Calculated properties

When the band of the torsion of OH bonded to Si (mixed with the bend of OH bonded to Hf; one mode per cell) at the reacting site after the step O-HfI3* + H2O → O-HfI2(OH)* + HI (earlier: HfI4 binds at O-H and loses I as HI) on α-cristobalite SiO₂(101) surface with 4.9 single silanol groups per nm² (1.6 nm² cell) is calculated with r²SCAN+rVV10 (remark: the product may have lower forms; less sure, as it couples to atoms that were held), the assigned motion's contribution to the vibrational band is 38 %.